DFT results

Crystal, Symmetry, Functional, Result
TiCo₂Al₃, "P4/mmm, no. 123", r²SCAN, σ_abs/V for a small spherical nanoparticle in water at λ = 400–700 nm 17 μm²/μm³; σ_abs/V for a small spherical nanoparticle in water at λ = 700–1350 nm 6.4 μm²/μm³
Ba₂OS, "Pnma, no. 62", r2SCAN+rVV10, me*[010] 0.43 mₑ; effective electron mass in the a direction 0.66 mₑ; electron effective mass along c 0.72 mₑ
IrInSn₂, "Cmcm, no. 63", r²SCAN, imaginary dielectric function ε2 (interband only) at 0.5 eV 20; imaginary dielectric function ε2 (interband only) at 0.75 eV 22; imaginary dielectric function ε2 (interband only) at 1 eV 29; imaginary dielectric function ε2 (interband only) at 1.25 eV 34; imaginary dielectric function ε2 (interband only) at 1.5 eV 29; imaginary dielectric function ε2 (interband only) at 2 eV 32
ScVPt₂Sn₂, "Pmn2₁, no. 31", r²SCAN, average Sc Bader charge 1.64 e; average V Bader charge 1.25 e; average Pt Bader charge -1.79 e; average Sn Bader charge 0.34 e
Ca₄MnFe₃O₁₀, "P2₁/c, no. 14", r²SCAN, MFA critical temperature Tc 777 K; paramagnetic Curie–Weiss temperature -745 K
LaMg₂Ge₂, "I4/mmm, no. 139", r²SCAN, ρλ along the worst axis 26.8 ×10⁻¹⁶ Ω m²
CaZnP₂O₇, "P2₁/c, no. 14", r²SCAN, bulk modulus B 76 GPa
Y₄MgTe₅, "I4/m, no. 87", HSE, theoretical band gap 0.0 eV
RhNb₃S₆, "P1̄, no. 2", r²SCAN, CIELAB lightness L* 69; a* 3; yellowness (b*) 0.00; chroma (C*ab) 3
Li2PbThTe4, P2/m, r2SCAN+rVV10, minimum Li–Te interatomic distance 3.02 angstrom; minimum Th–Te interatomic distance 3.10 angstrom; minimum Pb–Te interatomic distance 3.20 angstrom
Hf₂AuAl₃, "Fmmm, no. 69", r²SCAN, CIELAB lightness L* 76; a* 1; yellowness (b*) 0.00; chroma (C*ab) 1
Sr₂CeTa₂N₆, "I4/mmm, no. 139", r²SCAN, "theoretical direct band gap deformation potential ∂Eg,dir/∂ln V -2.53 eV; bulk modulus under hydrostatic loading 153 GPa"